{"formula": "GaAs", "case": "nitrogen atom occupying an arsenic lattice site next to a sulfur atom occupying an arsenic lattice site (NAs–SAs), charge 0, spin 1/2, about Cs symmetry", "xc": "r2SCAN on HSE06 geometries", "remark": "this charge is never the stable one; probably depends on the cell's size", "integrated spin density summed over all As sites [electrons]": 0.33, "integrated spin density summed over all Ga sites [electrons]": 0.53, "integrated spin density summed over all N sites [electrons]": 0.09, "integrated spin density summed over all S sites [electrons]": 0.05}